Simulation summary

Formula  Symmetry  Method  Remark  Highest optical phonon frequency at Γ [cm^-1]
Au₅Mo  Cmmm  DFT (PBEsol)  not the ground state; without LO-TO splitting  169